{"compound": "tetragonal Ca4 P1 Sn1", "space_group": "#123", "method": "DFT (PBEsol)", "softest optical mode frequency at q = 0 (negative if unstable) [cm-1]": 89.40, "300 K lattice-scattering resistivity in the basal plane [micro-ohm cm]": 39.83, "phonon-limited electrical resistivity ρ_c at 300 K [micro-ohm cm]": 27.72, "electron-phonon mass enhancement parameter λ": 0.164, "mean free path l_e of conduction electrons at 300 K [nm]": 10.38}
{"compound": "monoclinic O7 Sc2 Ti2", "space_group": "#12", "method": "DFT (r2SCAN)", "softest optical mode frequency at q = 0 (negative if unstable) [cm-1]": 103.2}
{"compound": "tetragonal Ca3 N3 P1", "space_group": "#123", "system": "at the lattice parameters of Ca3BN3", "method": "PET-MAD-S 1.6 (machine-learned potential)", "softest optical mode frequency at q = 0 (negative if unstable) [cm-1]": -451.6}
{"compound": "tetragonal Al6 Nb1 Ti1", "space_group": "#123", "method": "DFT (PBEsol)", "softest optical mode frequency at q = 0 (negative if unstable) [cm-1]": 158.7, "300 K lattice-scattering resistivity in the basal plane [micro-ohm cm]": 16.81, "phonon-limited electrical resistivity ρ_c at 300 K [micro-ohm cm]": 21.92, "electron-phonon mass enhancement parameter λ": 0.115, "mean free path l_e of conduction electrons at 300 K [nm]": 16.07}
{"compound": "trigonal C4 Hf2 Nb1 Si1", "space_group": "#156", "method": "HISS", "softest optical mode frequency at q = 0 (negative if unstable) [cm-1]": 59.49}
{"compound": "tetragonal Ba2 Nb1 O6 Sn1", "space_group": "#123", "method": "DFT (PBEsol)", "softest optical mode frequency at q = 0 (negative if unstable) [cm-1]": -116.2}
{"compound": "CaPbCdO2Cl2", "space_group": "Cm", "method": "DFT (PBEsol)", "softest optical mode frequency at q = 0 (negative if unstable) [cm-1]": 62.60, "average high-frequency dielectric constant": 4.354, "mean long-wavelength refractive index": 2.087}
{"compound": "HfTa2Pt2S10", "space_group": "C2/m", "system": "+1.5% biaxial strain in the (100) plane", "method": "r²SCAN+D3(BJ)", "softest optical mode frequency at q = 0 (negative if unstable) [cm-1]": 42.69}
{"compound": "tetragonal Al3 Ga1 In4 Sb8", "space_group": "#115", "method": "DFT (PBEsol)", "softest optical mode frequency at q = 0 (negative if unstable) [cm-1]": 27.61, "average lattice thermal conductivity at 300 K [W/(m K)]": 10.58, "phonon thermal conductivity perpendicular to the c-axis at 300 K [W/(m K)]": 11.84, "c-axis κ_lat at 300 K [W/(m K)]": 8.059, "mean phonon thermal conductivity κ_ph at 300 K, excluding phonon-isotope scattering [W/(m K)]": 10.65}
{"compound": "Sr2ZrTiO6", "space_group": "C2/m", "method": "rigid-ion Morse (force field)", "softest optical mode frequency at q = 0 (negative if unstable) [cm-1]": 20.44}
{"compound": "BaSrBiF", "space_group": "P4/nmm", "method": "DFT (PBEsol)", "softest optical mode frequency at q = 0 (negative if unstable) [cm-1]": 32.60}
{"compound": "SrMn2Bi2", "space_group": "I4/mmm", "system": "at 0.5 GPa", "method": "DFT (PBEsol)", "softest optical mode frequency at q = 0 (negative if unstable) [cm-1]": 44.03}
{"compound": "LaZnAsO", "space_group": "R-3m", "method": "MACE-MPA-0 (machine-learned potential)", "softest optical mode frequency at q = 0 (negative if unstable) [cm-1]": 62.23}
{"compound": "NaInP2Se3S3", "space_group": "P1", "system": "on the lattice of NaAlP2Se3S3", "method": "HSE06+D3", "softest optical mode frequency at q = 0 (negative if unstable) [cm-1]": 39.80}
{"compound": "monoclinic Mo2 N1 Ta1", "space_group": "#12", "method": "DFT (PBEsol)", "softest optical mode frequency at q = 0 (negative if unstable) [cm-1]": 122.5}
{"compound": "monoclinic F1 Mg1 O2 Sb1", "space_group": "#11", "system": "uniaxially strained by +2% along [001]", "method": "r²SCAN+rVV10", "softest optical mode frequency at q = 0 (negative if unstable) [cm-1]": 93.03}
{"compound": "orthorhombic Hg3 Se1 Te3 Zn1", "space_group": "#25", "system": "+0.8% equibiaxial strain in (001)", "method": "DFT (r2SCAN)", "softest optical mode frequency at q = 0 (negative if unstable) [cm-1]": 18.00}
{"compound": "ScIn2Ga2N5", "space_group": "Imm2", "method": "PET-MAD-S 1.6+D3(BJ) (machine-learned potential)", "softest optical mode frequency at q = 0 (negative if unstable) [cm-1]": 83.24, "average lattice thermal conductivity at 300 K [W/(m K)]": 54.64, "mean phonon thermal conductivity κ_ph at 300 K, excluding phonon-isotope scattering [W/(m K)]": 56.48}
{"compound": "SiP", "space_group": "R-3m", "system": "at 1.5 GPa", "method": "optPBE-vdW", "softest optical mode frequency at q = 0 (negative if unstable) [cm-1]": 110.2}
{"compound": "Mg3ZnO4", "space_group": "R-3m", "method": "DFT (PBEsol)", "softest optical mode frequency at q = 0 (negative if unstable) [cm-1]": 125.1, "average lattice thermal conductivity at 300 K [W/(m K)]": 11.22, "phonon thermal conductivity perpendicular to the c-axis at 300 K [W/(m K)]": 14.00, "c-axis κ_lat at 300 K [W/(m K)]": 5.665, "mean phonon thermal conductivity κ_ph at 300 K, excluding phonon-isotope scattering [W/(m K)]": 11.69}
{"compound": "SnSb2O6", "space_group": "C2/c", "method": "PET-OMAD-S (machine-learned potential)", "softest optical mode frequency at q = 0 (negative if unstable) [cm-1]": 58.34}
{"compound": "trigonal Al3 Co1 Ni1 Ru1", "space_group": "#156", "method": "DFT (PBEsol)", "softest optical mode frequency at q = 0 (negative if unstable) [cm-1]": 189.8, "300 K lattice-scattering resistivity in the basal plane [micro-ohm cm]": 8.936, "phonon-limited electrical resistivity ρ_c at 300 K [micro-ohm cm]": 8.239, "electron-phonon mass enhancement parameter λ": 0.160, "mean free path l_e of conduction electrons at 300 K [nm]": 23.46}
{"compound": "tetragonal In1 Pt1 Rh2", "space_group": "#139", "method": "DFT (PBEsol)", "softest optical mode frequency at q = 0 (negative if unstable) [cm-1]": 121.7, "300 K lattice-scattering resistivity in the basal plane [micro-ohm cm]": 44.56, "phonon-limited electrical resistivity ρ_c at 300 K [micro-ohm cm]": 57.47, "electron-phonon mass enhancement parameter λ": 0.639, "mean free path l_e of conduction electrons at 300 K [nm]": 2.839}
{"compound": "tetragonal Ba1 Ge2 Ru1 Zn1", "space_group": "#119", "method": "DFT (PBEsol)", "softest optical mode frequency at q = 0 (negative if unstable) [cm-1]": 87.63, "300 K lattice-scattering resistivity in the basal plane [micro-ohm cm]": 33.94, "phonon-limited electrical resistivity ρ_c at 300 K [micro-ohm cm]": 127.9, "electron-phonon mass enhancement parameter λ": 0.517, "mean free path l_e of conduction electrons at 300 K [nm]": 3.870}
{"compound": "hexagonal Ca2 Cu2 Ge1 Si1", "space_group": "#187", "method": "hybrid DFT (HSE06)", "remark": "doubtful: it relaxed to a cell whose proportions differ from the given one's by over 8%", "softest optical mode frequency at q = 0 (negative if unstable) [cm-1]": 76.61}
{"compound": "monoclinic Ge6 S2 Se3 Te1", "space_group": "#12", "method": "DFT (PBEsol)", "softest optical mode frequency at q = 0 (negative if unstable) [cm-1]": -71.55}
{"compound": "Mo2CoB2", "space_group": "Immm", "system": "+1% biaxial strain in the (001) plane, other dimensions held", "method": "PET-OMAD-S (machine-learned potential)", "softest optical mode frequency at q = 0 (negative if unstable) [cm-1]": 200.3}
{"compound": "hexagonal Ca1 Ga1 Ge1 Rh3", "space_group": "#187", "method": "DFT (PBEsol)", "softest optical mode frequency at q = 0 (negative if unstable) [cm-1]": 62.43}
{"compound": "cubic Ga1 Ni1 Ta1", "space_group": "#216", "system": "+1% equibiaxial strain in (001)", "method": "DFT (r2SCAN)", "softest optical mode frequency at q = 0 (negative if unstable) [cm-1]": 194.5}
{"compound": "monoclinic S1 Se1 Si1", "space_group": "#12", "system": "P = 3 GPa", "method": "DFT (LDA)", "remark": "doubtful: it relaxed to a cell whose proportions differ from the given one's by over 8%", "softest optical mode frequency at q = 0 (negative if unstable) [cm-1]": 86.10}
{"compound": "tetragonal As2 Ba2 Mn1 O2 Zn2", "space_group": "#139", "system": "+0.5% equibiaxial strain in (001)", "method": "PET-OMat-S (machine-learned potential)", "softest optical mode frequency at q = 0 (negative if unstable) [cm-1]": 49.53}
{"compound": "monoclinic In1 S2 Sb3 Se2 Te2", "space_group": "#8", "method": "PET-OMat-S+D3(BJ) (machine-learned potential)", "softest optical mode frequency at q = 0 (negative if unstable) [cm-1]": 36.20}